crystal  space group  method  net magnetization [Bohr magnetons per atom]
silver erbium sulfide AgErS₂  R3̄m, rhombohedral  PBEsol+SOC  0.68